First-principles data

| Compound | Case | Method | Remark | Result |
|---|---|---|---|---|
| interface-adjacent O vacancy for o-Hf0.5Zr0.5O2(100) on a-SiO2 | 0.6 Å into the amorphous SiO2 from interface 1, total charge +1, reaction: H in the O vacancy → the vacancy + H on a nearby anion | r2SCAN + harmonic transition-state theory | one path at one site in one model; only H's modes are counted, with one too many at the saddle; no tunnelling; not checked against measurements | deuterium kinetic isotope effect (kH/kD) on the forward rate constant at 125 °C 0.9; deuterium kinetic isotope effect (kH/kD) on the forward rate constant at 400 °C 0.9; deuterium kinetic isotope effect (kH/kD) for the backward reaction at 125 °C 1.7; deuterium kinetic isotope effect (kH/kD) for the backward reaction at 400 °C 1.4 |
| regular network O atom close to the interface of amorphous HfO2 on amorphous In2O3 | 1.6 Å into the amorphous In2O3 from interface 2, total charge +1, reaction: O-H → H on another O, sought towards the channel's middle | r2SCAN + harmonic transition-state theory | one path at one site in one model; the reactants have a lower arrangement; only H's modes are counted; no tunnelling; not checked against measurements | deuterium kinetic isotope effect (kH/kD) on the forward rate constant at 125 °C 3.8; deuterium kinetic isotope effect (kH/kD) on the forward rate constant at 400 °C 2.4 |